Simulation summary

## orthorhombic Nb2WMoSe8 (niobium tungsten molybdenum selenide) [Pmm2, No. 25]
r2SCAN+rVV10 results
density of states within about 0.4 eV of the Fermi level: 0.394 states/eV per atom

## triclinic Co2PdSe4 (cobalt palladium selenide) [P1, No. 1], P1-ordered
r2SCAN results
density of states within about 0.4 eV of the Fermi level: 0.492 states/eV per atom
energy relative to the C2/m order: 31.83 meV/atom